{"formula": "methylated a-SiO2 slab modeling SiOCH, bearing 2.8 Si-CH3 groups and 1.4 OH groups per nm²", "case": "reaction OH* + Hacac → acac* + H2O (Hacac = acetylacetone (enol)), 1.45 nm² cell", "xc": "r2SCAN+rVV10", "remark": "this method missed its lab check on barriers; a higher saddle may lie on the way; a lower path may exist; one patch of a glass that a learned potential made; the slab may have a lower form", "activation energy Ea referenced to the adsorbed state [eV]": 1.32, "ETS relative to the separated reactants [eV]": 0.47}
{"formula": "InGaZnO4 in the amorphous phase", "case": "H atom (neighbours Zn at 1.61 Å (which has 3 O), Ga at 1.90 Å (5 O); nearest O at 2.55 and 2.55 Å) at an O vacancy holding one H (charge -1; as H on metal; the missing O was bonded to 1 In, 1 Ga and 1 Zn; nearest metals In at 1.6 Å, Ga at 1.7 Å, Zn at 2.5 Å, Zn at 2.7 Å and Ga at 3.7 Å)", "xc": "HSE06 on r2SCAN geometries", "remark": "such values missed their lab check, which had only other elements; a learned potential made the glass; metals trap two of the electrons, and in HSE06 such forms are almost never as stable as charge +1", "²H quadrupolar coupling constant (C_Q) [MHz]": 0.063, "quadrupole asymmetry parameter η": 0.33}
{"formula": "free-standing (001) slab of polar orthorhombic (Pca21) HfO2 with 6 cation layers", "case": "polar axis c, in-plane lattice relaxed, with areas as cut, with 1 × (OH⁻ added on the positive face and H⁺ added on the negative face) per 26 Å² cell", "xc": "r2SCAN on r2SCAN+rVV10 geometries", "remark": "not checked against measurements; sensitive to the arrangement of H", "vacuum level difference between the polar faces (positive minus negative) [eV]": 0.11}
{"formula": "SiCl4/Ru(0001) adsorption system", "xc": "r2SCAN+rVV10//rev-vdW-DF2", "remark": "the same calculation in rev-vdW-DF2 missed its lab check on binding energies", "harmonic-oscillator adsorption free energy at 10 Pa, 200 °C [eV]": 0.33, "harmonic-oscillator adsorption free energy at 10 Pa, 300 °C [eV]": 0.57, "harmonic-oscillator adsorption free energy at 10 Pa, 400 °C [eV]": 0.80}
{"formula": "Si(100)-(2×1), with one Cl on each dimer atom", "case": "etch step Cl2(g) → Cl (on the site's neighbour Si) + Cl (on the site's own Si), with the surface's Si-Si parted (the first reaction of Cl2 near the Si-O back bond of (*O)(*Si)(*SiCl)SiCl; O inserted in one of its back bonds), 1.18 nm² cell", "xc": "r2SCAN+rVV10", "remark": "this method missed its lab check on barriers; another bond may react more easily", "forward barrier from the adsorbed state [eV]": 0.58, "TS energy relative to isolated reactants [eV]": 0.37, "reverse barrier [eV]": 2.74, "effective activation energy Ea,eff (greatest rise from any state to any later state) [eV]": 0.58}
{"formula": "alpha-Si3N4", "case": "point defect Zn(i)", "xc": "DFT-r2SCAN", "remark": "the guest may have taken a host atom's site", "zinc Bader net charge at a total defect charge of -3 [e]": 1.16, "zinc Bader net charge at a total defect charge of -4 [e]": 1.05}
{"formula": "a-In–Ga–Zn–O with cation ratio In:Ga:Zn = 2:1:2", "case": "In atom (with a share of the trapped electrons; neighbours O at 2.16, 2.26, 2.28, 2.34 and 2.65 Å; nearest metal Ga at 2.59 Å; 4.85 Å from the defect) at interstitial H (charge -1; as a hydroxyl; nearest metals Zn at 2.3 Å, Ga at 2.5 Å, Ga at 2.5 Å, Zn at 2.6 Å and Zn at 2.8 Å)", "xc": "LAK ΔSCF on r2SCAN geometries", "remark": "not checked against measurements; a learned potential made the glass; metals trap two of the electrons, and in HSE06 such forms are almost never as stable as charge +1; without the cell's charged background, about 0.2 eV higher per unit of positive charge", "In 3d XPS binding energy shift vs. the mean over In atoms in the defect-free film [eV]": -0.11}